[transition-state theory on optB88-vdW//r²SCAN+rVV10] bare TiN(100), reaction C2H6ClSi* → CH3* + CH3ClSi* at a full inhibitor layer of dichlorodimethylsilane (bound by SiMe2Cl2 → SiC2H6Cl* + Cl*; 1.7 per nm²), 1.78 nm² cell (remark: r2SCAN+rVV10 missed its lab check on layers' densities and losses; the products may lie far above their lowest places; with estimated vibrations): log10 of the reverse rate constant in s⁻¹ (250 °C) = 8.8
[transition-state theory on optB88-vdW//r²SCAN+rVV10] bare W(110), reaction MoCl5 → MoCl4* + Cl* at a full inhibitor layer of octylphosphonic acid (bound by OctPO3H2 → PC8H18O3* + ½ H2; 5.4 per nm²), 1.48 nm² cell, gas at 10 Pa (remark: not checked against measurements; an inhibitor lifts off the surface, over an unknown barrier; each molecule is taken to wait as the bound ion; from a constrained structure, not a true saddle; includes a rearrangement of the surface; the inhibitors move aside, over an unknown barrier; the top may be a constrained point on the way into the layer; with estimated vibrations): log10 of the reverse rate constant in s⁻¹ (400 °C) = -3.7, log10 of the reaction probability per collision (400 °C) = -11.6
[transition-state theory on optB88-vdW//r²SCAN+rVV10] a-HfO2 with a surface OH coverage of 6.7 per nm², reaction [C6H6O3P]* + HfCl4 → Cl* + [C6H6O3P]HfCl3* at a full inhibitor layer of phenylphosphonic acid (bound by PhPO3H2 + OH* → PC6H5O3* + H* + H2O; 3.3 per nm²), A = 1.19 nm², P = 10 Pa (remark: not checked against measurements; from a constrained structure, not a true saddle; in the adsorbed product the ligand only bridges to the surface; one patch of a glass that a learned potential made; the top may be a constrained point on the way into the layer; the top of the way in, as none of the reaction's own was located; with estimated vibrations): log10 of the reverse rate constant in s⁻¹ (250 °C) = 5.1